Simulation summary

| compound | case | theory | mean bond length from Ru to the ligand's amine N [Å] | mean bond length from Ru to the ligand's alcohol OH [Å] | mean bond length from Ru to water [Å] | number of hydrogen bonds donated to the outer waters | number of hydrogen bonds accepted from the outer waters |
|---|---|---|---|---|---|---|---|
| [Ru(C2H7NO)2(H2O)2]²⁺ in aqueous solution | octahedral, singlet, ligand bound by 2 alcohol OH and 2 amine N, protonated at coordinated alcohol O ×2; ligand, in any protonation state: ethanolamine | B3LYP-D4/C-PCM with 12 explicit outer waters | 2.097 | 2.167 | 2.180 | 9 | 3 |